When a single Sc adatom on free-standing monolayer h-BN with an H-terminated six-atom ring vacancy (6 rim atoms, one H each) is calculated with HSE06+rVV10 on r2SCAN+rVV10 geometries (remark: the same calculation in r2SCAN+rVV10 missed its lab check), the maximum binding energy over all sites, relative to the free atom (positive = bound) is 0.52 eV, the saddle-point energy for passing through, measured from the free-atom limit is 0.17 eV, the most favorable site energy, adatom on the perfect sheet as reference is -0.24 eV and the energy at the through-sheet saddle point with respect to an adatom on the defect-free sheet is 0.46 eV.
When single Sn atom on freestanding 1H-WSe$_2$ monolayer with one Se vacancy in the top Se layer is calculated with rev-vdW-DF2 on r2SCAN+rVV10 geometries (remark: the same calculation in r2SCAN+rVV10 missed its lab check), the maximum binding energy over all sites, relative to the free atom (positive = bound) is 3.08 eV, the saddle-point energy for passing through, measured from the free-atom limit is 3.16 eV, the most favorable site energy, adatom on the perfect sheet as reference is -2.11 eV and the energy at the through-sheet saddle point with respect to an adatom on the defect-free sheet is 4.13 eV.